{"compound": "F₂IK", "space_group": "P6₃/mmc, #194", "system": "(101̄0) biaxial strain, ε = +1.5%", "method": "HSE06 hybrid DFT", "unit cell dimension c [Å]": 12.80, "crystal density [g/cm3]": 3.118, "mean nearest-neighbor separation [Å]": 2.269, "distance from potassium to the closest atom in its first coordination shell [Å]": 2.758, "largest K–ligand distance in the first coordination shell [Å]": 2.792, "out-of-plane strain ε⊥ for the (101̄0) orientation [%]": -1.353}
{"compound": "NbPd₈Ta₃", "space_group": "C2/m, #12", "method": "DFT (PBEsol)", "density of electronic states g(E) within roughly 0.4 eV on either side of the Fermi level [states/eV per atom]": 0.601, "polycrystalline shear modulus in the Voigt-Reuss-Hill approximation [GPa]": 87.53, "E_Hill [GPa]": 233.0, "maximum phonon frequency at Γ (simulation cell) [cm^-1]": 216.8, "energy of mixing ΔE_mix (reference states: TaPd₂ and NbPd₂, both in space group Immm) [meV atom⁻¹]": -0.016, "Poisson's ratio (Voigt–Reuss–Hill average)": 0.331}